Simulation summary

formula  case  functional  remark  electric quadrupole coupling constant C_Q of the O-17 nucleus [MHz]  asymmetry parameter of the nuclear quadrupole interaction
InGaZnO₄ (amorphous)  O atom (bonded to 1 In and 3 Zn; 3.11 Å from the defect) at interstitial H (charge -1; as a hydroxyl; nearest metals Zn at 2.5 Å, Ga at 2.6 Å, Ga at 2.6 Å, Zn at 2.7 Å and In at 3.0 Å)  r2SCAN meta-GGA  such values missed their lab check; a learned potential made the glass; it may ionize in a larger cell; metals trap two of the electrons, and in HSE06 such forms are almost never as stable as charge +1; includes a lasting rearrangement of the glass  1.15  0.85